We ran DLPNO-CCSD(T)/CBS//B3LYP-D4 plus ωB97M-V/SMD solvation on the aqueous cleavage of the B-N bond of B(NH2)(OH)-NHB(NH2)2 (a cluster model of boron nitride) by F⁻ (3 further explicit waters, etchant at 1 mol/L, an alternative to the lowest path found, associative path) (remark: this method missed its lab check) and found that its largest free energy barrier at 25 °C measured from the reactants or any preceding minimum is 104.6 kJ/mol.
When the aqueous cleavage of the Si-Si bond of SiH(SiH3)(OH)-SiH3 (a cluster model of silicon) by HF (3 further explicit waters, etchant at 1 mol/L, associative path) is calculated with r2SCAN-D4/SMD//B3LYP-D4 (remark: this method missed its lab check), the largest free energy barrier at 25 °C measured from the reactants or any preceding minimum is 86.8 kJ/mol and the per-bond log10 TST rate (rate in s⁻¹) for 1 M etchant at T = 25 °C is -2.4.
When the oxidation of the Si-Si linkage in SiH$_2$(SiH$_3$)-SiH$_3$ (a molecular model of silicon) in aqueous media with H$_2$O$_2$ as the oxidant (3 further explicit waters, etchant at 1 mol/L, a second alternative to the lowest path found, one-step oxidation) is calculated with DLPNO-CCSD(T)/CBS//B3LYP-D4 plus ωB97M-V/SMD solvation (remark: this method missed its lab check), the largest free energy barrier at 25 °C measured from the reactants or any preceding minimum is 143.4 kJ/mol.
When the aqueous cleavage of the Si-N bond of Si(NH2)3-NHSiH3 (a cluster model of silicon nitride) by HF2⁻ with NH4⁺ (3 further explicit waters, etchant at 1 mol/L, its parts already together, associative path) is calculated with PBE0-D3(BJ)/SMD//B3LYP-D4 (remark: this method missed its lab check; probably overstates the barrier, as another protonated group would leave first; ωB97M-V's Si-N barriers are far below those from measured etch rates), the activation free energy at 25 °C (largest rise from the reactants or any earlier minimum, on or off the pathway) is 40.2 kJ/mol and the log10 of the pseudo-first-order Eyring rate constant per bond in s⁻¹ at 25 °C and 1 mol/L preassociated etchant is 5.7.
When the reaction of water with Si(OH)$_3$–CH(SiH$_3$)$_2$ (model compound for SiC or SiCO) that cleaves the Si–C linkage in aqueous solution (3 additional explicit water molecules, pure water, associative mechanism) is calculated with ωB97M-V/SMD//B3LYP-D4 (remark: this method missed its lab check), the largest free energy barrier at 25 °C measured from the reactants or any preceding minimum is 152.9 kJ/mol and the lg(k/s⁻¹) per bond from Eyring theory in pure H2O at 25 °C is -14.0.
We ran PBE0-D3(BJ)/SMD//B3LYP-D4 on Si–H bond oxidation by peracetic acid (PAA) in water for the Si(SiH$_3$)(SnH$_3$)(OH)-H cluster model of SiGeSn (alternative to the lowest reaction path found, via single-step oxidation, 3 extra explicit waters, c(etchant) = 1 mol/L) (remark: this method missed its lab check) and found that its largest free energy barrier at 25 °C measured from the reactants or any preceding minimum is 96.5 kJ/mol.
We ran ωB97M-V/C-PCM//B3LYP-D4 on the aqueous oxidation of the Ge-Si bond of GeH(GeH3)2-SiH3 (a cluster model of SiGe) by HO2⁻ (3 further explicit waters, etchant at 1 mol/L, multistep oxidation) (remark: this method missed its lab check; ωB97M-V's barriers for Ge and SiGe are far above those from measured etch rates) and found that its largest free energy barrier at 25 °C measured from the reactants or any preceding minimum is 36.7 kJ/mol and its per-bond log10 TST rate (rate in s⁻¹) for 1 M etchant at T = 25 °C is 6.4.
When the aqueous cleavage of the Ga-O bond of Ga(OH)2(H2O)-OIn(OH)2(H2O) (a cluster model of an oxide of In, Ga, Zn or Sn, such as IGZO or ITO) by F⁻ (3 further explicit waters, etchant at 1 mol/L, a path on which the metal first binds the new group) is calculated with ωB97M-V/SMD//B3LYP-D4 (remark: this method missed its lab check; the metal has fewer neighbors than in many solids, so may react far more easily than its film; the metal may hold too few waters; ωB97M-V's barriers on metals are below measured ones; forms with a further bridge, which can be much lower, were left out), the largest free energy barrier at 25 °C measured from the reactants or any preceding minimum is 26.0 kJ/mol and the per-bond log10 TST rate (rate in s⁻¹) for 1 M etchant at T = 25 °C is 8.2.